Compound  Space group  System  Functional  Lower limit of the electrochemical stability window vs. Mg [V]  Mg capacity of the first reduction step [mAh/g]  Oxidative decomposition voltage relative to magnesium metal [V]  First-step Mg extraction capacity [mAh/g]
MgInGaTe4  I-4  metal: Mg  r2SCAN+rVV10  0.88  37  1.03  37